DFT results

Q: What does derived from r²SCAN and from AFQMC on cohesion (with the RPA's size correction) give for β-AlGaO₃?
A: The AFQMC cohesive energy density is 0.579 eV/Å³.

Q: What does r2SCAN meta-GGA give for BeTe (#216)?
A: The total magnetic moment per atom is 0.00 μB/atom.

Q: What does r2SCAN meta-GGA give for MgIr2O6 (C2/m)?
A: The theoretical band gap is 0.27 eV.

Task: estimate the r²SCAN+rVV10 result for cubic elpasolite LuNaRb₂F₆.
Answer: E_form -3.62 eV/atom

Q: What does r2SCAN meta-GGA give for Ti₇N₃ (#166)?
A: The total magnetic moment per atom is 0.00 μB/atom.

Q: What does HSE06 hybrid DFT give for K₂Rb₃I₅ (#12)?
A: The theoretical minimum direct energy gap is 4.95 eV.

Task: estimate the r2SCAN meta-GGA result for HgBaO₂ (#162).
Answer: mass density 7.16 g/cm^3, energy relative to competing phases 61 meV atom⁻¹ and cohesive energy (E_coh) 3.76 eV/atom

Q: What does r2SCAN meta-GGA give for MnMo2O7 (R-3)?
A: The largest atomic magnetic moment is 4.09 μ_B, the net magnetization is 0.00 T and the energy of the lowest non-ferromagnetic order relative to the ferromagnetic state is -10 meV per magnetic atom.

Q: What does r²SCAN+rVV10 give for MgCs₂I₄ (#139)?
A: The mass density is 4.21 g/cm^3, the energy relative to competing phases is 26 meV atom⁻¹ and the cohesive energy (E_coh) is 2.86 eV/atom.

Q: What does r2SCAN meta-GGA give for Be₂FeZr (#166)?
A: The E_form is -0.12 eV/atom.

Task: estimate the r2SCAN meta-GGA result for GaAuHg₂O₄ (#10).
Answer: mass density 10.20 g/cm^3, energy relative to competing phases 103 meV atom⁻¹ and cohesive energy (E_coh) 3.10 eV/atom

Q: What does GW (G0W0 from r²SCAN) give for AuAg₂CsTe₂ (#2) (start: r²SCAN)?
A: The theoretical band gap is 1.62 eV.

Task: estimate the r2SCAN meta-GGA result for GdPt2Si2 (P4/nmm).
Answer: shear modulus G 45.3 GPa and elastic modulus 124 GPa

Task: estimate the r²SCAN+U result for Cr₃Fe₂O₁₂ (#155) (element: Li).
Answer: V_avg for Li intercalation 3.23 V and interstitial lithium storage capacity 57 mAh/g

Q: What does r²SCAN+U give for FePO₄ (#20)?
A: The total magnetic moment per atom is 0.00 μB/atom.

Q: What does r2SCAN meta-GGA give for full-Heusler Fe2TiGe (Fm-3m)?
A: The compression modulus is 233 GPa.

Task: estimate the GGA-PBE result for AlZr₂ (#191).
Answer: atomic volume 20.8 Å³ per atom

Q: What does r2SCAN meta-GGA give for GdLiTe₂ (#166)?
A: The total magnetic moment per atom is 0.00 μB/atom.

Task: estimate the r²SCAN+U result for MgMoO3(SeO3) (P63).
Answer: total magnetic moment per atom 0.00 μB/atom

Q: What does r2SCAN meta-GGA give for LaBO₃ (#167)?
A: The E_form is -3.28 eV/atom.

Task: estimate the HSE06 hybrid DFT result for PdICl (#7).
Answer: theoretical band gap 1.16 eV

Task: estimate the r²SCAN+rVV10 result for PtPb₂I₆ (#12).
Answer: atomic volume 41.5 Å³ per atom

Q: What does r2SCAN meta-GGA give for Ir₂EuP (#166)?
A: The E_form is -0.80 eV/atom.

Q: What does r²SCAN+rVV10 give for Bi₂Eu₃S₆ (#12) (remark: the magnetic order is undecided)?
A: The total magnetic moment per atom is 0.00 μB/atom.